Computed values

r²SCAN run on Ca₂O(SO₄) (C2/m) finished: calculated smallest direct band-gap energy E_g,dir = 4.07 eV
HSE06 run on InGaCr₂O₆ (R3) finished: calculated smallest direct band-gap energy E_g,dir = 4.20 eV
HSE06 run on KOH (P2₁/c) finished: calculated smallest direct band-gap energy E_g,dir = 5.62 eV, calculated electronic band gap E_g with SOC included = 5.60 eV
HSE06 run on Cs₃NdSb₂O₆ (P3̄m1) (remark: 4f levels left out) finished: calculated smallest direct band-gap energy E_g,dir = 3.95 eV, calculated electronic band gap E_g with SOC included = 3.89 eV, calculated E_g^dir (with SOC) = 3.90 eV
HSE06 run on Li₂Sr₂Nb₄O₁₃ (I4/mmm) finished: calculated smallest direct band-gap energy E_g,dir = 3.52 eV, calculated electronic band gap E_g with SOC included = 2.91 eV
HSE06 run on Bi2MgHfO6 (P21/c) finished: calculated smallest direct band-gap energy E_g,dir = 4.14 eV, calculated electronic band gap E_g with SOC included = 3.45 eV, calculated E_g^dir (with SOC) = 3.51 eV
HSE06 run on AgAu2F8 (P-1) finished: calculated smallest direct band-gap energy E_g,dir = 2.30 eV, calculated electronic band gap E_g with SOC included = 2.18 eV
HSE06 run on C12H14N2O2 (P-1) finished: calculated smallest direct band-gap energy E_g,dir = 2.88 eV, calculated electronic band gap E_g with SOC included = 2.88 eV
HSE06 run on Ruddlesden–Popper NaNdTiO₄ (P4/nmm) (remark: 4f levels left out) finished: calculated smallest direct band-gap energy E_g,dir = 4.34 eV
HSE06 run on CsRbMgPb (P21/m) finished: calculated smallest direct band-gap energy E_g,dir = 0.42 eV, calculated electronic band gap E_g with SOC included = 0.18 eV, calculated E_g^dir (with SOC) = 0.40 eV
HSE06 run on C₈H₂₀I₄N₂Pb (P2₁/c) finished: calculated smallest direct band-gap energy E_g,dir = 2.71 eV, calculated electronic band gap E_g with SOC included = 1.77 eV, calculated E_g^dir (with SOC) = 1.77 eV
HSE06 run on C₁₀H₁₂Se₄ (P2₁/c) finished: calculated smallest direct band-gap energy E_g,dir = 3.92 eV, calculated electronic band gap E_g with SOC included = 3.93 eV